r²SCAN on r²SCAN+rVV10 geometries run on Mo(110) surface with a 1/2 ML (2×1) oxygen overlayer in threefold sites, C atom (bonded to O and 2 C) of intact adsorbed acetone, coverage = 0.89/nm2 finished: Bader charge of C (ground state) = 0.82 e, Bader charge of C (with the core hole, counting its charge) = -0.33 e, adsorbate's gain of Bader electrons with the core hole (which overstates the charge transfer) = 1.18
PBEsol run on zincblende GaSb, Zn substituting for Ga, charge state -1 (remark: the host's gap nearly or wholly closes in this functional) finished: on-site force constant of Zn (in any direction) = 6.2 eV/Å²
LAK on r²SCAN geometries run on amorphous InGaZnO4, In atom (bonded to 5 O; to 6 O without the defect; 2.37 Å from the defect) at an O vacancy (charge 0; the missing O was bonded to 1 In and 3 Ga; nearest metals Ga at 1.8 Å, Ga at 2.3 Å, Ga at 2.3 Å, In at 2.4 Å and Ga at 3.6 Å) (remark: such values missed their lab check, which had only other elements; a learned potential made the glass; it may ionize in a larger cell; the sign means little, as η is near 1) finished: quadrupole coupling C_Q of ¹¹⁵In = -156 MHz
LAK on r²SCAN geometries run on amorphous 2:1:2 indium-gallium-zinc oxide, Zn atom (neighbours O at 1.89, 1.91 and 1.98 Å; nearest metal Ga at 2.88 Å; 1.9 Å from the defect) at an O vacancy (charge +1; the missing O was bonded to 1 In, 1 Ga and 1 Zn; nearest metals Ga at 1.7 Å, Zn at 1.9 Å, In at 2.1 Å, Zn at 3.3 Å and In at 3.4 Å) (remark: not checked against measurements; a learned potential made the glass; the isotropic part lacks core polarization; this form is never the stable one in HSE06) finished: isotropic ⁶⁷Zn hyperfine coupling = 93.0 MHz, principal ⁶⁷Zn hyperfine value (smallest in size) = 81.0 MHz, principal ⁶⁷Zn hyperfine value (middle in size) = 87.0 MHz, principal ⁶⁷Zn hyperfine value (largest in size) = 111 MHz
RPBE-D3(0) on r²SCAN+rVV10 geometries run on one Br atom on free-standing graphene with a six-atom hole (one ring) whose 6 rim atoms are replaced by N (remark: r2SCAN+rVV10 missed the one such barrier measured; may not be converged; the atom probably desorbs more easily than it passes; partly strain, at r2SCAN+rVV10's lattice constant) finished: barrier to pass through the sheet from where it lands = 0.73 eV
r²SCAN-D4//ωB97X-D3(BJ) run on dissociation of gaseous TaF5(C2H4) into TaF5 and C2H4 (remark: not checked against measurements) finished: bond dissociation energy at 0 K = 0.43 eV
r²SCAN-D4/SMD//B3LYP-D4 run on aqueous cleavage of the Si-N bond of Si(OH)3-N(SiH3)2 (a cluster model of silicon nitride) by HO2⁻ (keeping its O-O bond), plus 3 explicit H2O, etchant conc. 1 M, proceeding associatively (remark: this method missed its lab check; in ωB97M-V/SMD it lies below a neighboring minimum, so is no barrier from that side) finished: Gibbs energy of the second transition state relative to the separated reactants (H transfer, 25 °C) = 34.1 kJ/mol, Gibbs energy of the third transition state relative to the separated reactants (Si-N breaks, 25 °C) = 44.1 kJ/mol
transition-state theory on RPBE//r²SCAN+rVV10 run on non-crystalline SiO2 carrying 4.1 Si-CH3 moieties per nm², etch step (*O)2Si(CH3)2 + HF(g) + H2O(g) → (*O)SiF(CH3)2 + *OH + H2O(g) (HF breaking the Si-O back bond, with H2O as the proton's relay), Si site with initial bond lengths Si-O 1.64, 1.65 Å and Si-C 1.84, 1.85 Å, breaking the 1.65 Å bond, 1.45 nm² cell (remark: r2SCAN+rVV10 missed its lab check on barriers; a lower adsorbed state, with the proton already passed, may exist; may include the release of crowding strain; one patch of a glass that a learned potential made; one site of one small amorphous model) finished: log10 of the rate constant of crossing the barrier in s⁻¹ (from the adsorbed state, 25 °C) = -13.7, log10 of the rate constant of crossing the barrier in s⁻¹ (from the adsorbed state, 250 °C) = -3.3, log10 of the rate constant of crossing the barrier in s⁻¹ (from the adsorbed state, 600 °C) = 2.2
r²SCAN + SOC + Boltzmann transport with a constant mean free path run on HfSb (hafnium antimonide) in P2_13, cubic, at the r2SCAN equilibrium geometry (remark: the same calculation in r2SCAN missed its lab check; the mean Hall coefficient's sign depends on the scattering that is assumed) finished: ordinary weak-field Hall coefficient at 295 K (negative if electron-like) = 0.668 ×10⁻¹⁰ m³/C
ωB97M-V//ωB97X-D3(BJ) run on the gas-phase dissociative electron attachment e⁻ + WOCl → WO + Cl⁻ (remark: not checked against measurements; a ground state's spin is unsure) finished: thermochemical threshold energy at 0 K = 0.84 eV
transition-state theory on r²SCAN+rVV10 run on amorphous HfO2 with 6.7 OH per nm², reaction MoCl5 → MoCl4* + Cl* at a full inhibitor layer of acetic acid (bound by AcOH + OH* → C2H3O2* + H2O; 6.7 per nm²), less one molecule per cell,, 1.19 nm² cell, gas at 10 Pa (remark: not checked against measurements; a higher saddle may lie on the way; an unconfirmed saddle; one patch of a glass that a learned potential made; with estimated vibrations) finished: log10 of the prefactor of the reaction from the adsorbed state in s⁻¹ (400 °C) = 13.2, log10 of the rate constant of the reaction from the adsorbed state in s⁻¹ (400 °C) = -14.5
r²SCAN+rVV10 run on one Mo adatom on the Cu(111) surface biaxially compressed by 1.5% finished: distance to the nearest Cu atom (at the easiest hop's saddle) = 2.53 Å, height above the clean surface's outermost atom (at the easiest hop's saddle) = 2.09 Å, Bader charge (at the easiest hop's saddle) = 0.42 e, magnitude of its Hirshfeld spin moment (at the easiest hop's saddle) = 4.27 μB
r²SCAN+rVV10 run on wz-Al0.67Sc0.33N with Si and compensating vacancies on 6.25% and 2.08% of the cation lattice sites, respectively, stress-free, single Al28Sc16Si3N48 special quasirandom structure, collective polarization reversal through the hexagonal-BN-like intermediate (remark: not checked against measurements) finished: switching barrier = 112.9 meV per formula unit, energy of the reversed state relative to the start, with the dopants left in place = -3.2 meV per formula unit, spontaneous polarization (half the charge switched along c) = 112.0 μC/cm²
ωB97M-V/C-PCM//B3LYP-D4 run on aqueous reaction CH6O6Si4 (SMILES C[Si]12O[SiH]3O[SiH](O[SiH](O3)O1)O2) + H2O → CH8O7Si4 (SMILES C[Si]1(O)O[SiH]2O[SiH](O)O[SiH](O2)O1), pure water as a continuum only, non-dissociated solutes at 1 mol/L (remark: checked against only a few measurements) finished: Gibbs energy of reaction at 25 °C = -39.2 kJ/mol
optB88-vdW//rev-vdW-DF2 run on the reaction Ru(CH2CHCHCH)(PhEt)* → Ru(PhEt)* + CH2CHCHCH* on Ru(0001), PhEt: ethylbenzene (remark: the same calculation in rev-vdW-DF2 missed its lab check) finished: activation barrier from the adsorbed reactant = 0.16 eV
HSE06 run on α-Al2O3 in R-3c, C on O's site next to N on O's site, charge +1, spin 1, about C1 symmetry, nucleus: C with 1 N at 1.37 Å and 3 Al at 2.02 to 2.14 Å, part of the defect and with the most spin (remark: the ground state is unsure) finished: principal ¹³C hyperfine value (smallest in size) = -28.8 MHz, principal ¹³C hyperfine value (middle in size) = 43.5 MHz, principal ¹³C hyperfine value (largest in size) = 64.1 MHz, core-polarization part of the isotropic ¹³C hyperfine coupling = -61.2 MHz
ωB97M-V/SMD//B3LYP-D4 with no outer waters run on [Ru(NH3)(H2O)5]2+ cation in aqueous media, singlet state, octahedral geometry finished: Wiberg bond order from Ru to ammonia = 0.44, lowest Wiberg bond order from Ru to water = 0.24, highest Wiberg bond order from Ru to water = 0.29
HSE06 + Boltzmann transport with a constant mean free path run on Rh2B (rhodium boride) in Pnma, orthorhombic, geometry optimized at the r²SCAN level, axis convention b < a < c (remark: not checked against measurements) finished: transverse orbital magnetoresistance Δρ/ρ (averaged over three axes, with field times mean free path at 100 T nm) = 2.2 %, transverse orbital magnetoresistance Δρ/ρ (averaged over three axes, with field times mean free path at 1000 T nm) = 47 %, longitudinal orbital magnetoresistance Δρ/ρ (averaged over three axes, with field times mean free path at 100 T nm) = 0.85 %, longitudinal orbital magnetoresistance Δρ/ρ (averaged over three axes, with field times mean free path at 1000 T nm) = 14 %
transition-state theory on rev-vdW-DF2//r²SCAN+rVV10 run on bare W(110), reaction Hf(NEtMe)4 → C12H31HfN4* + H* (by C-H scission; Hf(NEtMe)4 = tetrakis(ethylmethylamido)hafnium) at a full inhibitor layer of (dimethylamino)trimethylsilane (bound by SiMe3(NMe2) → SiC5H14N* + ½ H2; 2.0 per nm²), 1.48 nm² cell, gas at 10 Pa (remark: not checked against measurements; assumes that the H is carried off; its electronic state is in doubt; the inhibitors move aside, over an unknown barrier; with estimated vibrations) finished: log10 of the net rate per site in s⁻¹, ignoring competing reactions (150 °C) = -14.8, log10 of the net rate per site in s⁻¹, ignoring competing reactions (250 °C) = -13.4, log10 of the net rate per site in s⁻¹, ignoring competing reactions (350 °C) = -12.4
ωB97X-D3(BJ) run on gaseous Pd(OH)⁺, triplet, cation of: hydroxopalladium finished: harmonic wavenumber (mode 1 of 3 in ascending order) = 506 cm-1, harmonic wavenumber (mode 2 of 3 in ascending order) = 760 cm-1, harmonic wavenumber (mode 3 of 3 in ascending order) = 3683 cm-1
RPBE//rev-vdW-DF2 run on elementary step MoO(NH)(OH)* + H* → MoO(NH)* + H2O* on β-Mo2N(001) with mixed Mo/N termination (remark: this method puts whole depositions too far uphill) finished: reaction energy (each species adsorbed separately) = 0.47 eV
LDA on r²SCAN+rVV10 geometries run on a free-standing (100) film of 6 cation layers cut from β (C2/m) Ga2O3, indexed on a 12.2 × 3.0 × 5.8 Å cell, 2×1 cell, with 4 H2O taken up on each face per 35 Å² cell (remark: the same calculation in r2SCAN+rVV10 missed its lab check) finished: surface energy (mean of both faces, relative to the crystal and free H2O at 0 K) = -1.2 J/m², energy change from the bare film (per H2O taken up, negative if favorable) = -1.063 eV
PBEsol run on h-BN in P63/mmc, vacancy of N next to interstitial H, at the measured lattice, charge -1, C1 but nearly Cs symmetry, local vibrational mode: the only one, mainly a stretch of B-H finished: harmonic wavenumber = 2631 cm-1
ωB97X-D3(BJ) run on gaseous RhOBr2⁻, triplet, anion of: dibromooxorhodium finished: harmonic wavenumber (mode 1 of 6 in ascending order) = 65 cm-1, harmonic wavenumber (mode 2 of 6 in ascending order) = 97 cm-1, harmonic wavenumber (mode 3 of 6 in ascending order) = 108 cm-1, harmonic wavenumber (mode 4 of 6 in ascending order) = 190 cm-1, harmonic wavenumber (mode 5 of 6 in ascending order) = 260 cm-1, harmonic wavenumber (mode 6 of 6 in ascending order) = 974 cm-1
r²SCAN+rVV10 run on perovskite SrHfO3 with 1 Sc for Hf and 1 Ta for Hf in 8 formula units, lowest arrangement found, stress-free, space group P-1 (remark: not checked against measurements) finished: mean bond length of Sr = 2.692 Å, shortest bond of Sr = 2.498 Å, effective coordination number of Sr = 8.4, largest displacement of Sr from its ideal site = 0.18 Å, mean bond length of Hf = 2.075 Å, shortest bond of Hf = 2.054 Å
RPBE//rev-vdW-DF2 run on Cu(cyclo[CCHCHCHCH])(P(CH3)3) adsorbed on Al-terminated θ-CuAl2(001) (remark: the same calculation in rev-vdW-DF2 missed its lab check; some starts fell apart, so it may be short-lived) finished: formation energy (against Cu(s), CH4(g), PH3(g) and H2(g)) = 8.10 eV
HSE06 ΔSCF run on amorphous HfO2 film on amorphous SiO2, Si atom (bonded to 3 O at 1.62 to 1.64 Å and 1 Si at 2.27 Å; 3.6 Å from the defect's centre; 1.4 Å into the amorphous SiO2 from the interface) at an O vacancy with added F (charge -1; 1.6 Å into the amorphous HfO2 from the interface) in a stack (remark: atoms' shifts narrowly missed their lab check; one small model of the interface; includes a wider rearrangement of the stack; atoms move off their sites; the frozen core made Si's shifts 12% too large in test molecules) finished: core-level Si 2p binding-energy shift (relative to the mean line inside the amorphous SiO2 without the defect) = -1.54 eV
HISS run on oxygen interstitial close to the amorphous Al2O3/amorphous InGaZnO4 interface, 3.9 Å into the amorphous InGaZnO4 from interface 1, bonded to 1 Ga + 2 O at charge +2, bonded to 1 Ga + 2 In at charge -2 (remark: one site in one model; shallow levels aren't counted; its depth differs with its charge) finished: stable charge with the Fermi level at the VBM of amorphous InGaZnO4 = 2 e, stable charge with the Fermi level at the CBM of amorphous InGaZnO4 = -2 e
ωB97M-V//ωB97X-D3(BJ) run on breakup of free AsH2(CF3)⁺ into the CF3⁺ fragment ion and its neutral partner AsH2 (remark: not checked against measurements) finished: dissociation energy at 0 K = 1.61 eV
harmonic transition-state theory on r²SCAN+rVV10//rev-vdW-DF2 run on the reaction C2H6* → C2H5* + H* on Si-terminated NbSi2(10-12) (remark: the same calculation in rev-vdW-DF2 missed its lab check on barriers) finished: log10 of the forward rate constant in s⁻¹ (200 °C) = 0.6, log10 of the forward rate constant in s⁻¹ (300 °C) = 2.4, log10 of the forward rate constant in s⁻¹ (400 °C) = 3.6, log10 of the backward rate constant in s⁻¹ (300 °C, per site at unit coverages) = -1.3, log10 of the reaction probability per collision from the gas (300 °C) = -9.7
r²SCAN+rVV10 run on 1H-WSe2 monolayer, free-standing, with two side-by-side Se vacancies in the upper Se plane and one Cr atom (remark: not checked against measurements; assumes that the spin changes freely) finished: barrier to pass through the sheet from where it lands (from above) = 3.01 eV, barrier to pass through the sheet from where it lands (from below) = 1.43 eV
CCSD(T) with measured sublimation enthalpies and rev-vdW-DF2's formation energy of the solid run on reaction IrCp(CO)2(g) + Al(CH3)3(g) + H2(g) → IrAl(s) + CpH(g) + 1/3 C2H2(g) + 2 CO(g) + 7/3 CH4(g) finished: reaction enthalpy at 298 K = -1.33 eV